Relaxed structures from a DFT study of an ordered monolayer of the thiol C18H38S (R-SH → RS* + H*, R = octadecyl, H* on a surface anion) on bare RuO2(110)

They can include metastable forms, forms that only their symmetry keeps from distorting, and reference structures, such as a clean host or a free molecule. Many lattices were held, and may come from another functional. Learned potentials proposed many of the starting structures, and made any amorphous part.

A slab (36 C, 76 H, 36 O, 18 Ru and 2 S atoms), relaxed in rev-vdW-DF2 with the first 18 atoms held:
168
Lattice="7.7089 -5.2269 0 3.544 5.2269 0 0 0 54" pbc="T T F"
O 5.139 -3.485 1
O 2.57 -1.742 1
O 0 0 1
Ru 6.424 -4.356 2.229
O 7.507 -2.76 2.229
Ru 3.855 -2.614 2.229
O 4.937 -1.017 2.229
Ru 1.285 -0.871 2.229
Ru 6.911 -0.871 2.229
O 8.886 -0.725 2.229
O 2.367 0.725 2.229
Ru 4.342 0.871 2.229
O 6.316 1.017 2.229
Ru 1.772 2.613 2.229
O 3.747 2.759 2.229
O 5.139 -3.485 3.457
O 2.57 -1.742 3.457
O 0 0 3.457
O 6.905 -0.88 4.14
O 4.332 0.867 4.139
O 1.772 2.602 4.142
O 7.11 -3.352 5.401
Ru 8.212 -1.759 5.37
O 4.532 -1.606 5.402
O 9.284 -0.149 5.383
Ru 5.604 0.007 5.366
O 1.969 0.136 5.394
O 6.705 1.599 5.382
Ru 3.05 1.732 5.39
Ru 8.679 1.734 5.403
O 4.134 3.332 5.381
Ru 6.105 3.48 5.404
Ru 3.543 5.218 5.403
O 6.917 -0.862 6.558
O 4.339 0.877 6.636
O 1.775 2.606 6.642
O 8.66 1.704 7.347
O 6.085 3.456 7.341
O 3.529 5.198 7.338
Ru 6.895 -0.889 8.435
O 7.488 -2.752 8.539
O 4.942 -1.034 8.512
O 8.851 -0.753 8.62
O 2.328 0.682 8.626
Ru 9.938 0.858 8.592
O 6.302 0.971 8.643
Ru 7.399 2.575 8.586
O 3.738 2.75 8.632
Ru 4.803 4.326 8.574
Ru 4.311 0.85 8.667
Ru 1.76 2.586 8.666
O 5.143 -3.481 9.726
O 11.225 -0.007 9.922
O 6.102 3.43 9.899
H 8.121 -4.548 10.496
H 2.998 -1.195 10.552
H 8.437 -0.519 10.894
S 4.1 0.626 10.944
S 9.351 -2.773 10.988
H 6.373 1.391 11.275
C 8.661 -1.229 11.707
C 5.513 1.208 11.935
H 4.698 3.191 11.907
H 7.718 -1.507 12.213
H 10.618 -0.476 12.182
H 8.959 1.426 12.33
H 5.768 0.403 12.649
C 9.648 -0.591 12.692
C 5.075 2.481 12.662
H 3.527 -1.91 12.843
H 1.881 -0.076 13.234
C 9.176 0.776 13.2
H 4.217 2.247 13.318
H 7.607 -3.627 13.528
H 9.819 -1.275 13.544
C 6.18 3.143 13.479
H 5.929 -1.755 13.839
H 8.223 0.663 13.753
C 6.67 -3.773 14.102
C 2.154 -0.757 14.064
H 6.511 2.469 14.293
H 4.11 0.106 14.39
H 4.766 4.298 14.638
C 6.201 -2.433 14.673
H 2.378 1.92 14.694
H 6.935 -4.451 14.937
H 8.165 -1.575 14.997
C 3.177 -0.069 14.96
H 5.265 -2.586 15.246
H 6.454 0.26 15.336
C 2.67 1.252 15.529
C 7.234 -1.747 15.571
H 3.458 -0.745 15.792
H 4.619 2.14 15.841
H 1.741 1.072 16.105
C 6.748 -0.421 16.16
H 2.891 3.953 16.159
H 7.514 -2.432 16.395
C 3.69 1.96 16.417
H 8.705 0.458 16.459
H 5.824 -0.595 16.744
H 6.988 2.278 16.811
C 7.783 0.277 17.044
C 3.184 3.281 16.99
H 3.981 1.287 17.248
H 1.59 -1.059 17.293
H 7.572 -4.474 17.633
C 7.289 1.599 17.634
H 2.257 3.101 17.569
H 5.7 -2.744 17.931
H 8.08 -0.403 17.867
C 4.209 3.985 17.875
H 6.367 1.418 18.221
H 3.984 -0.924 18.275
C 4.777 -2.924 18.516
C 0.163 0.076 18.458
H 4.506 3.308 18.701
H 2.115 0.96 18.756
H 10.494 -0.108 19.043
H 8.104 -2.452 19.106
C 4.28 -1.601 19.101
C 1.193 0.778 19.341
H 8.619 1.627 19.343
H 6.237 -0.723 19.405
H 3.357 -1.78 19.684
H 4.528 1.105 19.735
C 8.403 -3.131 19.929
C 5.31 -0.898 19.986
H 1.492 0.098 20.164
H 2.651 2.97 20.23
H 7.481 -3.315 20.514
H 8.675 -0.422 20.586
C 4.815 0.428 20.564
C 9.436 -2.435 20.814
H 5.601 -1.573 20.815
H 6.772 1.297 20.885
H 3.885 0.253 21.14
H 5.079 3.134 21.201
C 8.945 -1.116 21.407
C 5.84 1.126 21.458
H 2.022 2.11 21.636
H 10.91 -0.283 21.75
H 8.01 -1.291 21.971
C 5.346 2.452 22.033
H 5.659 -3.666 22.097
C 9.975 -0.448 22.318
H 6.122 0.449 22.289
H 3.761 -1.923 22.392
H 4.406 2.283 22.591
H 2.044 -0.09 22.661
C 9.506 0.878 22.915
C 6.36 3.141 22.947
H 10.24 -1.145 23.137
H 7.931 -3.495 23.169
C 2.317 -0.753 23.504
H 8.592 0.709 23.518
H 6.241 -1.634 23.566
C 7.022 -3.66 23.777
H 6.615 2.464 23.785
H 4.274 0.149 23.86
H 1.381 -0.923 24.066
C 6.547 -2.331 24.364
C 3.333 -0.047 24.401
H 7.325 -4.34 24.595
H 2.948 0.918 24.767
H 5.674 -2.476 25.022
H 7.336 -1.84 24.954
H 3.582 -0.664 25.281

A slab (18 C, 38 H, 24 O, 12 Ru and 1 S atoms), relaxed in rev-vdW-DF2 with the first 12 atoms held:
93
Lattice="0.9744 6.9692 0 -5.1393 3.4846 0 0 0 54" pbc="T T F"
O 0 0 1
O -2.569 1.742 1
Ru -1.285 0.871 2.229
O -0.202 2.467 2.229
Ru -3.854 2.613 2.229
O -2.772 4.21 2.229
Ru -0.797 4.356 2.229
Ru -3.367 6.098 2.229
O -1.393 6.244 2.229
O -3.962 7.986 2.229
O 0 0 3.457
O -2.569 1.742 3.457
O -0.801 4.349 4.132
O -3.369 6.095 4.136
O -0.604 1.881 5.397
Ru 0.469 3.49 5.364
O -3.17 3.62 5.398
Ru -2.07 5.212 5.364
O -0.998 6.824 5.389
Ru 0.972 6.967 5.413
O -3.571 8.57 5.391
Ru -1.599 8.706 5.405
O -0.79 4.367 6.631
O -3.367 6.094 6.563
O -1.602 8.7 7.34
O 0.96 6.963 7.366
Ru -3.364 6.097 8.439
Ru -1.287 0.873 8.627
O -0.176 2.468 8.587
Ru -3.858 2.616 8.617
O -2.775 4.228 8.566
Ru -0.788 4.349 8.649
O -1.419 6.242 8.629
O -3.953 7.965 8.616
O 0.962 6.951 9.714
O -2.567 1.768 9.97
H -2.149 2.499 10.519
H -3.018 6.811 10.76
S -1.026 4.217 10.943
H 0.101 2.082 11.275
C 0.18 3.088 11.726
C -3.521 7.085 11.717
H -3.51 8.189 11.728
H -0.804 6.97 11.902
H -0.187 3.005 12.765
H -2.653 5.433 12.81
C -2.689 6.535 12.874
C -1.265 7.094 12.899
H -4.608 3.42 12.99
H -1.306 8.186 13.089
H -0.328 5.335 13.726
H -3.201 6.772 13.827
C -0.377 6.42 13.943
C -5.072 3.504 13.994
H -2.295 3.352 14.116
H 0.018 1.104 14.216
H -3.142 8.709 14.805
H -0.843 6.504 14.945
C -3.208 9.79 15.031
C -2.773 3.407 15.115
H 0.007 3.262 15.254
H -2.836 4.486 15.357
H -1.814 1.63 15.894
H -3.689 9.857 16.027
C -1.887 2.706 16.144
C -0.483 3.302 16.248
H -2.841 6.633 16.385
H -0.556 4.377 16.501
H -4.664 5.005 17.018
H -2.377 2.75 17.136
C -4.736 6.08 17.273
C -3.331 6.673 17.378
H -0.541 6.497 17.536
H -3.404 7.749 17.631
H -2.378 4.892 18.152
H -0.085 2.634 18.267
C -2.451 5.966 18.407
C -1.046 6.559 18.521
H -3.419 9.906 18.698
H -1.119 7.638 18.752
H -0.112 4.789 19.345
H -2.946 6.005 19.398
C -0.18 5.87 19.577
C -3.911 9.937 19.691
H -2.086 2.802 19.837
H -4.949 4.04 19.961
H -2.974 8.137 20.431
H -0.684 5.936 20.561
C -3.033 9.206 20.708
C -2.598 2.82 20.814
H -2.627 3.871 21.148
H -1.976 2.257 21.528
H -3.523 9.235 21.698

A slab (18 C, 38 H, 24 O, 12 Ru and 1 S atoms), relaxed in rev-vdW-DF2 with the first 12 atoms held:
93
Lattice="0.9744 6.9692 0 -5.1393 3.4846 0 0 0 54" pbc="T T F"
O 0 0 1
O -2.569 1.742 1
Ru -1.285 0.871 2.229
O -0.202 2.467 2.229
Ru -3.854 2.613 2.229
O -2.772 4.21 2.229
Ru -0.797 4.356 2.229
Ru -3.367 6.098 2.229
O -1.393 6.244 2.229
O -3.962 7.986 2.229
O 0 0 3.457
O -2.569 1.742 3.457
O -0.794 4.361 4.131
O -3.366 6.1 4.136
Ru -2.57 1.745 5.414
O -0.6 1.886 5.391
Ru -5.137 3.489 5.405
Ru 0.474 3.498 5.364
O -3.166 3.626 5.39
Ru -2.064 5.22 5.363
O -0.993 6.831 5.398
O -3.567 8.575 5.396
O -0.807 4.343 6.631
O -3.365 6.098 6.562
O -5.134 3.494 7.341
O -2.571 1.757 7.368
Ru -3.367 6.093 8.438
O -0.179 2.464 8.618
O -2.781 4.231 8.628
Ru -0.79 4.347 8.65
O -1.414 6.24 8.568
Ru -0.317 7.841 8.618
O -3.957 7.96 8.588
Ru -2.886 9.583 8.629
O -2.561 1.758 9.715
O 0.948 6.955 9.972
H 0.425 6.298 10.523
H -3.923 5.503 10.776
S -0.764 4.613 10.944
H -3.505 7.842 11.287
C -4.356 5.872 11.734
C -4.412 7.398 11.737
H -0.24 1.97 11.752
H -3.246 3.393 11.915
H -2.494 5.678 12.817
H -4.475 7.774 12.774
C -3.527 3.775 12.914
C -3.531 5.305 12.887
H -1.355 8.237 13.002
H -4.556 3.411 13.108
H -1.542 3.551 13.731
H -3.935 5.695 13.843
C -2.568 3.197 13.954
C -1.601 8.639 14.006
H -0.434 6.112 14.129
H -2.627 8.285 14.231
H -0.581 1.431 14.812
C -1.61 1.094 15.042
H -2.812 3.601 14.957
C -0.662 6.538 15.127
H 0.496 4.008 15.265
H -1.688 6.199 15.37
H -3.795 9.786 15.906
H -1.847 1.519 16.038
C 0.317 5.972 16.156
C 0.282 4.448 16.26
H -3.684 5.403 16.391
H -0.743 4.119 16.516
H -2.845 7.699 17.023
H 0.097 6.412 17.149
C -3.87 7.368 17.281
C -3.901 5.844 17.385
H -2.702 3.317 17.539
H 0.213 2.028 17.641
H -1.89 5.617 18.152
H -4.083 7.806 18.276
C -2.914 5.287 18.411
C -2.945 3.763 18.525
H -1.798 1.244 18.697
H -3.975 3.432 18.757
H -0.954 3.549 19.346
H -3.13 5.733 19.402
C -1.984 3.213 19.579
C -2.004 1.688 19.692
H 0.159 6.119 19.827
H -2.048 8.321 19.965
H 0.017 1.483 20.424
H -2.23 3.655 20.564
C -0.996 1.141 20.704
C -0.041 6.585 20.807
H -1.025 6.221 21.145
H 0.718 6.214 21.514
H -1.202 1.583 21.697

A slab (18 C, 38 H, 24 O, 12 Ru and 1 S atoms), relaxed in rev-vdW-DF2 with the first 12 atoms held:
93
Lattice="5.1393 -3.4846 0 3.544 5.2269 0 0 0 54" pbc="T T F"
O 2.57 -1.742 1
O 0 0 1
Ru 3.855 -2.614 2.229
O 4.937 -1.017 2.229
Ru 1.285 -0.871 2.229
O 2.367 0.725 2.229
Ru 4.342 0.871 2.229
O 6.316 1.017 2.229
Ru 1.772 2.613 2.229
O 3.747 2.759 2.229
O 2.57 -1.742 3.457
O 0 0 3.457
O 6.912 -0.868 4.136
O 4.346 0.874 4.133
Ru 2.57 -1.74 5.409
O 4.54 -1.6 5.399
Ru 0.002 0.003 5.415
Ru 5.615 0.009 5.366
O 1.973 0.142 5.393
O 6.714 1.603 5.402
Ru 3.071 1.736 5.359
O 4.143 3.346 5.396
O 4.335 0.865 6.624
O 1.772 2.603 6.566
O 6.104 3.488 7.344
O 0.008 0.008 7.374
Ru 6.893 -0.871 8.457
O 4.932 -1.017 8.595
O 2.366 0.747 8.626
Ru 4.337 0.865 8.615
O 6.316 1 8.558
Ru 7.39 2.607 8.623
O 3.71 2.748 8.609
Ru 4.824 4.35 8.635
O 8.666 1.729 9.717
O 6.112 3.48 9.992
H 5.643 2.783 10.545
H 6.146 -0.751 10.608
S 4.486 1.009 10.937
C 5.732 -0.206 11.493
H 0.961 0.478 11.781
H 4.124 -1.537 11.993
H 6.577 0.329 11.961
C 5.085 -1.219 12.436
C 0.796 1.028 12.725
H 4.127 3.43 12.869
H 1.795 1.315 13.103
H 4.84 -0.702 13.381
H 7.7 1.787 13.464
C 0.091 0.123 13.738
C 4.214 3.942 13.848
H 3.874 1.173 14.051
H 5.299 3.997 14.066
H 5.245 -2.878 14.734
H 2.423 3.103 14.729
C 3.515 3.113 14.927
C 4.017 1.674 15.028
H 5.11 1.677 15.212
H 3.629 -1.096 15.278
H 2.224 0.875 15.942
H 3.636 3.613 15.907
C 3.318 0.871 16.126
C 3.804 -0.574 16.237
H 4.903 -0.581 16.391
H 6.981 1.909 16.499
H 3.462 1.381 17.098
H 2.033 -1.345 17.213
C 3.132 -1.358 17.364
C 7.155 2.421 17.465
H 4.709 -2.818 17.619
H 6.791 -0.324 17.698
H 3.311 -0.843 18.326
H 5.383 1.634 18.432
C 6.481 1.625 18.584
C 6.97 0.18 18.667
H 2.93 3.66 18.81
H 1.546 0.925 18.884
H 5.218 -0.655 19.629
H 6.659 2.129 19.553
C 6.315 -0.633 19.784
C 1.706 1.42 19.861
H 2.805 1.446 20.01
H 4.927 3.91 19.966
H 5.107 -2.912 20.833
H 6.474 -0.124 20.755
C 1.57 -0.874 20.962
C 1.068 0.571 20.961
H 2.67 -0.876 21.091
H 1.263 1.033 21.947
H 3.373 3.456 21.92
H 4.832 2.44 21.985
C 4.469 3.479 22.036
H 4.687 3.862 23.046

A slab (18 C, 38 H, 24 O, 12 Ru and 1 S atoms), relaxed in rev-vdW-DF2 with the first 12 atoms held:
93
Lattice="0.9744 6.9692 0 -5.1393 3.4846 0 0 0 54" pbc="T T F"
O 0 0 1
O -2.569 1.742 1
Ru -1.285 0.871 2.229
O -0.202 2.467 2.229
Ru -3.854 2.613 2.229
O -2.772 4.21 2.229
Ru -0.797 4.356 2.229
Ru -3.367 6.098 2.229
O -1.393 6.244 2.229
O -3.962 7.986 2.229
O 0 0 3.457
O -2.569 1.742 3.457
O -0.797 4.361 4.135
O -3.362 6.104 4.132
Ru 0.001 0.006 5.414
Ru -2.567 1.75 5.406
O -0.596 1.887 5.386
O -3.168 3.631 5.388
Ru -2.093 5.242 5.366
O -0.996 6.836 5.399
Ru -4.634 6.965 5.358
O -3.562 8.576 5.397
O -0.79 4.356 6.56
O -3.374 6.094 6.628
O -2.56 1.768 7.342
O -5.129 3.51 7.368
Ru -0.796 4.379 8.44
O -1.385 6.249 8.542
Ru -1.28 0.893 8.625
O -0.205 2.514 8.64
Ru -3.855 2.626 8.627
O -2.744 4.219 8.604
Ru -3.357 6.106 8.635
O -3.979 7.993 8.6
O -5.129 3.517 9.714
O -1.604 8.712 9.986
H -2.078 8.015 10.53
H -1.366 4.65 10.552
S -3.197 6.212 10.955
C -1.841 5.106 11.461
H -0.913 2.524 11.645
H -3.213 3.5 11.879
H -1.05 5.706 11.941
C -2.338 3.975 12.357
C -1.259 2.926 12.614
H 0.509 7.216 12.655
H -1.707 8.318 13.034
H -0.376 3.392 13.089
H -2.692 4.407 13.312
C -1.758 1.772 13.48
C -0.722 0.664 13.65
H -4.086 8.45 13.76
H -4.922 4.583 14.04
H -1.163 6.091 14.217
H -2.054 2.154 14.477
C -0.209 6.517 14.584
C -4.322 8.886 14.751
H -3.544 6.225 14.855
H -3.372 9.314 15.122
H -0.604 3.879 15.342
H -0.445 6.947 15.578
C 0.357 4.297 15.698
C -3.765 6.655 15.853
H -2.982 3.986 15.972
H -2.808 7.07 16.219
H -0.048 1.643 16.422
H 0.141 4.733 16.694
C -4.233 5.547 16.793
C -3.214 4.424 16.963
H -2.444 1.749 17.098
H -2.26 4.844 17.335
H -3.668 9.873 17.534
H -4.464 5.982 17.785
C -3.688 3.321 17.907
C -2.675 2.194 18.086
H -0.903 6.505 18.263
H -1.719 2.612 18.456
H -3.121 7.636 18.655
H -3.921 3.763 18.896
C -2.178 8.068 19.037
C -1.154 6.955 19.244
H -0.387 4.303 19.359
H -0.211 7.392 19.625
H -2.584 5.439 19.832
H -2.429 8.519 20.017
C -1.625 5.857 20.197
C -0.606 4.729 20.356
H 0.349 5.154 20.717
H -2.015 3.178 20.961
H -1.844 6.3 21.188
C -1.064 3.62 21.3
H -0.321 2.809 21.365
H -1.225 4.009 22.319
